Within rev-vdW-DF2//r²SCAN+rVV10, the reaction HfCl4 → HfCl4* (between the inhibitors) at a full inhibitor layer of pivalic acid (bound by tBuCOOH → C5H9O2* + ½ H2; 3.8 per nm²), less one molecule per cell, on bare ruthenium(0001) (1.57 nm² surface unit cell) (remark: not checked against measurements; the inhibitors move aside, over an unknown barrier; the top may be a constrained point on the way into the layer) is found to have a transition-state energy (relative to the separated reactants) of 0.27 eV and an activation barrier (from the adsorbed state) of 0.72 eV.

The reaction O-H* + Mo(cht)(CO)3 → O-Mo(CO)3(cht·H)* (Mo(cht)(CO)3 = tricarbonyl(cycloheptatriene)molybdenum) at a full inhibitor layer of trimethoxy(propyl)silane (bound by Si(nPr)(OMe)3 + H* → SiC5H13O2* + CH4O; 2.8 per nm²), less one molecule per cell, on a-SiO$_2$ (4.1 OH/nm²) (1.45 nm² surface unit cell) was studied in HSE06-D3(BJ)//r²SCAN+rVV10 (remark: not checked against measurements; an unconfirmed saddle; one patch of a glass that a learned potential made; the slab has a lower form), where its transition-state energy (relative to the separated reactants) equals 0.63 eV, its activation barrier (from the adsorbed state) equals 1.63 eV and its shift of the transition-state energy by the inhibitor (inhibited less uninhibited surface, each at its best site) equals 0.65 eV.

The reaction HfCl4 → HfCl3* + Cl* at a full inhibitor layer of p-toluidine (bound by toluidine → C7H8N* + ½ H2; 2.0 per nm²) on bare tungsten(110) (1.48 nm² surface unit cell) was studied in r²SCAN+rVV10 (remark: not checked against measurements; an unconfirmed saddle), where its transition-state energy (relative to the separated reactants) equals -0.24 eV, its activation barrier (from the adsorbed state) equals 1.15 eV and its shift of the transition-state energy by the inhibitor (inhibited less uninhibited surface, each at its best site) equals 2.78 eV.

Within HSE06-D3(BJ)//r²SCAN+rVV10, the reaction O-H* + Ru(tmm)(CO)3 → O-Ru(CO)3(tmm·H)* (Ru(tmm)(CO)3 = tricarbonyl(trimethylenemethane)ruthenium) at a full inhibitor layer of butylphosphonic acid (bound by BuPO3H2 + OH* → PC4H10O3* + H2O; 5.4 per nm²) on a-Al$_2$O$_3$ (7.2 OH/nm²) (1.11 nm² surface unit cell) (remark: not checked against measurements; a structure isn't fully relaxed; from a constrained structure, not a true saddle; one patch of a glass that a learned potential made; the reference layer relaxed to a lower form; the slab has a lower form) is found to have a transition-state energy (relative to the separated reactants) of 13.46 eV, an activation barrier (from the adsorbed state) of 14.00 eV and a shift of the transition-state energy by the inhibitor (inhibited less uninhibited surface, each at its best site) of 12.81 eV.

The reaction [C5H7O2]* + Hf(OtBu)4 → OtBu* + [C5H7O2]Hf(OtBu)3 (Hf(OtBu)4 = tetrakis(tert-butoxo)hafnium) at a full inhibitor layer of acetylacetone (enol) (bound by Hacac + NH2* → C5H7O2* + NH3; 3.4 per nm²) on amorphous Si$_3$N$_4$ with 4.3×10¹⁴ cm⁻² NH$_2$ and 4.3×10¹⁴ cm⁻² NH (1.16 nm² surface unit cell) was studied in rev-vdW-DF2//r²SCAN+rVV10 (remark: not checked against measurements; from a constrained structure, not a true saddle; its edge-sharing tetrahedra may be unusually reactive; one patch of a glass that a learned potential made; the slab has a lower form), where its transition-state energy (relative to the separated reactants) equals 6.45 eV.

Within optB88-vdW//r²SCAN+rVV10, the reaction O-H* + MoO2Cl2 → O-MoO2Cl* + HCl at a full inhibitor layer of 3-hexyne (bound by hexyne + H* → C6H11*; 2.5 per nm²) on a-HfO$_2$ (6.7 OH/nm²) (1.19 nm² surface unit cell) (remark: not checked against measurements; an unconfirmed saddle; one patch of a glass that a learned potential made) is found to have a transition-state energy (relative to the separated reactants) of 0.18 eV, an activation barrier (from the adsorbed state) of 0.69 eV and a shift of the transition-state energy by the inhibitor (inhibited less uninhibited surface, each at its best site) of 1.15 eV.

Within optB88-vdW//r²SCAN+rVV10, the reaction [C5H4N]* + MoO2Cl2 → Cl* + [C5H4N]MoO2Cl* at a full inhibitor layer of pyridine (bound by pyridine → C5H4N* + ½ H2; 4.5 per nm²) on bare (100) face of TiN (1.78 nm² surface unit cell) (remark: not checked against measurements; from a constrained structure, not a true saddle; the top may be a constrained point on the way into the layer) is found to have a transition-state energy (relative to the separated reactants) of 1.02 eV.